Calculations on the NiAu2 (110) surface (space group I4/mmm) (6.0-Å-thick slab) with EAM (force field) yield a surface energy of 1.20 J m-2.

Calculations on the (010) surface of Cd3Hg2Se2Te3 (space group Cm) (9.0 Å film) with HSE06 yield a surface energy of 0.18 J m-2.

With SOGGA, we obtain for the tungsten diphosphide (010) surface (space group C2/m) (7.9-Å-thick slab) (remark: doubtful: it includes the strain energy of another functional's geometry) a surface energy of 2.22 J m-2.

With HSE12s, we obtain for the Sr3Ir2Ga4 (010) surface (space group C2/m) (8.9-Å-thick slab) (remark: doubtful: it includes the strain energy of another functional's geometry) a surface energy of 0.89 J m-2.

With HSE12, we obtain for the strontium peroxide (100) surface (space group Cmcm) (10.3-Å-thick slab) (remark: doubtful: it includes the strain energy of another functional's geometry) a surface energy of 0.39 J m-2.

Calculations on the Rh2Pd3 (10-11) surface (space group R-3m) (9.4-Å-thick slab) with optB88-vdW (remark: doubtful: it includes the strain energy of another functional's geometry) yield a surface energy of 2.10 J m-2.

With PBEsol, we obtain for the (001) surface of ZrInSn (space group Cmcm) (4.2 Å film) a surface energy of 1.19 J m-2.

With HSE06, we obtain for the manganese metal (0001) surface (space group P63/mmc) (9.9-Å-thick slab) (remark: doubtful: it includes the strain energy of another functional's geometry) a surface energy of 3.14 J m-2.

Calculations on the Cd5HgO6 (010) surface (space group C2/m) (10.0-Å-thick slab) with r2SCAN yield a surface energy of 1.50 J m-2.

Calculations on the In5N2P2Sb (100) surface (space group I-4m2) (3.9-Å-thick slab) with PET-OMAD-S (machine-learned potential) yield a surface energy of 0.48 J m-2.

With HSE06, we obtain for the CsRbPdSe2 (010) surface (space group Imm2) (7.6-Å-thick slab) a surface energy of 0.34 J m-2.

Calculations on the CaCuBi (010) surface (space group Pnma) (11.5-Å-thick slab) with r2SCAN (remark: doubtful) yield a surface energy of 0.76 J m-2.

Experimentally, Ni (Fm-3m) has a mean surface energy of 2.28 J/m². Calculations on the face-centered cubic nickel (111) surface (10.0-Å-thick slab) with PET-OMat-S (machine-learned potential) yield a surface energy of 2.04 J m-2.

With HSE06, we obtain for the Mg2Sc2MnS6 (110) surface (space group C2/m) (15.7-Å-thick slab) a surface energy of 0.75 J m-2.

With HSE12s, we obtain for the NiAgAl3 (11-20) surface (space group R3m) (7.1-Å-thick slab) (remark: doubtful: it includes the strain energy of another functional's geometry) a surface energy of 1.12 J m-2.

Calculations on the Pd4Te (001) surface (space group P-421c) (11.5-Å-thick slab) with r2SCAN yield a surface energy of 1.14 J m-2.

Calculations on the SrNiAgGe (100) surface (space group P4/nmm) (5.9-Å-thick slab) with vdW-DF3-opt2 (remark: doubtful: it includes the strain energy of another functional's geometry) yield a surface energy of 0.88 J m-2.

With r2SCAN+D3(BJ), we obtain for the Ba2ThAg2Se5 (100) surface (space group C2/m) (19.0-Å-thick slab) a surface energy of 0.65 J m-2.

With HSE12s, we obtain for the MgCd4Se5 (010) surface (space group Cm) (4.3-Å-thick slab) (remark: doubtful: it includes the strain energy of another functional's geometry) a surface energy of 0.30 J m-2.

With PET-OMAD-S (machine-learned potential), we obtain for the Hg3S2Te (010) surface (space group Cc) (19.4-Å-thick slab) a surface energy of 0.15 J m-2.

With PBEsol, we obtain for the Pt4Cu3Al (100) surface (space group C2/m) (5.9-Å-thick slab) a surface energy of 2.14 J m-2.

Calculations on the MgCdTe2 (100) surface (space group Pmn21) (11.4-Å-thick slab) with vdW-DF3-opt1 (remark: doubtful: it includes the strain energy of another functional's geometry) yield a surface energy of 0.37 J m-2.

With HSE06, we obtain for the Cu2SiS3 (100) surface (space group Cmc21) (16.2-Å-thick slab) a surface energy of 0.16 J m-2.

With PET-OMat-S (machine-learned potential), we obtain for the Ta2W3Mo4 (11-20) surface (space group P-3m1) (8.9-Å-thick slab) a surface energy of 2.93 J m-2.

With SevenNet-l3i5 (machine-learned potential), we obtain for the BeZn3SeTe3 (010) surface (space group Cm) (8.3-Å-thick slab) a surface energy of 0.21 J m-2.

With r2SCAN, we obtain for the Ti3Au5 (110) surface (space group P4/mmm) (9.6-Å-thick slab) (remark: doubtful) a surface energy of 1.26 J m-2.

With HSE06, we obtain for the CaMn4Ge6 (100) surface (space group I-42m) (9.5-Å-thick slab) (remark: doubtful: it includes the strain energy of another functional's geometry) a surface energy of 0.49 J m-2.

Calculations on the Ti4Fe5Al (110) surface (space group P4/mmm) (8.2-Å-thick slab) with PBEsol yield a surface energy of 2.82 J m-2.

With MACE-MPA-0 (machine-learned potential), we obtain for the (110) surface of WMo2Cr (space group F-43m) (4.3 Å film) a surface energy of 2.60 J m-2.

With HSE06, we obtain for the RbLiO (100) surface (space group Pnma) (9.7-Å-thick slab) (remark: doubtful: it includes the strain energy of another functional's geometry) a surface energy of 0.50 J m-2.

Calculations on the Y3RuGa3Ge2 (10-10) surface (space group P-62m) (11.9-Å-thick slab) with MS-PBEl (remark: doubtful: it includes the strain energy of another functional's geometry) yield a surface energy of 1.22 J m-2.

With HSEsol, we obtain for the Ta2AuAl (110) surface (space group P4mm) (10.1-Å-thick slab) (remark: doubtful: it includes the strain energy of another functional's geometry) a surface energy of 2.24 J m-2.